With r2SCAN meta-GGA, we obtain for monoclinic Li3Ca2PaSe6 (lithium calcium protactinium selenide) [C2/m] a density-of-states mass of conduction electrons of 21 mₑ, an effective density of states for electrons at T = 300 K of 2.4e+21 cm^-3, an energy separation to the next conduction band of 0.13 eV, a hole effective mass of 1.5 mₑ, a valence-band density-of-states effective mass of 4.6 mₑ and an effective density of states for holes at T = 300 K of 2.5e+20 cm^-3. Calculations on monoclinic La2MnFeO6 (lanthanum manganese iron oxide) [C2/m] with r²SCAN+U yield a density-of-states mass of conduction electrons of 3.9 mₑ, an effective density of states for electrons at T = 300 K of 1.9e+20 cm^-3, an energy offset of the next same-spin conduction band of 0.29 eV, a hole effective mass of 1.1 mₑ, a valence-band density-of-states effective mass of 1.4 mₑ and an effective density of states for holes at T = 300 K of 4.2e+19 cm^-3.